Simulation summary

Compound, Space group, Theory, Remark, Formation energy [eV/atom]
monoclinic Pb2SrBa3S8, No. 5, r²SCAN+SOC, -, -1.5
cubic InYF6, No. 225, PET-MAD-S 1.6 (machine-learned potential), -, -3.6
rhombohedral NiCoO3, No. 148, PBEsol, -, -1.0
VPd3Au2, Cmmm, BEEF-vdW, not the ground state, -0.1
rhombohedral WV2C2, No. 160, rVV10, doubtful: it includes the strain energy of another functional's geometry, -0.3
hexagonal Pd2Ge, P-62m, rSCAN, -, -0.5
tetragonal In2CuSrGe, No. 107, LDA, -, -0.4
orthorhombic VTaB4, No. 71, HSE06, -, -0.7
orthorhombic Au4RbKCs2Se4, No. 44, optB88-vdW, -, -0.8
trigonal VNb3Si2C2, No. 156, PBEsol, -, -0.6
monoclinic ZrInCuSe3, No. 11, r2SCAN, -, -1.0
rhombohedral Sn2NaAgF6, No. 146, SCAN+rVV10, doubtful: it includes the strain energy of another functional's geometry, -2.3